Simulation summary

VSn3S6Se2 (No. 10), Ga replacing Sn (site 2 of 3), sublattice concentration 1/6 by HSE06+D3(BJ) → density of states within about 0.4 eV of the Fermi level 0.202 states/eV per atom, spin polarisation near the Fermi level 37.46 %, net spin moment of the cell 1.303 μB, largest spin moment on one atom 1.161 μB
Sr5O4 (No. 87), W replacing Sr (5-fold site), sublattice concentration 1/20 by HSE06 (remark: doubtful: differences from other cells or methods may come from unequal k-meshes, smearings or other settings) → largest spin moment on one atom 2.309 μB
Ni4Cu3Zn (No. 139), (100) facet, 7.9 Å slab by PBEsol (remark: doubtful) → density of states within about 0.2 eV of the Fermi level 1.493 states/eV per atom
Pd5SnSe (No. 123), neutral Se vacancy defect, cell size N_atoms = 28 by WC → density of states within about 0.4 eV of the Fermi level 0.461 states/eV per atom
Zr2Ta4C5Si (No. 6), neutral C vacancy defect (site 4 of 5), cell size N_atoms = 24 by r²SCAN → density of states within about 0.4 eV of the Fermi level 0.319 states/eV per atom
AlB2-type zirconium boride by LDA (VWN) → density of states within about 0.4 eV of the Fermi level 0.106 states/eV per atom
Na2CdSnCl6 (No. 146), neutral Cu at an interstitial site, cell size N_atoms = 30 by HSE06 → calculated widest gap near the Fermi level 2.222 eV, calculated gap between filled and empty levels 0.000 eV
Ta3Ru4Cu (No. 47), neutral Cu-on-Ta antisite (8-fold site), supercell size: 32 atoms, reference: pure elements by r²SCAN → formation energy 1.01 eV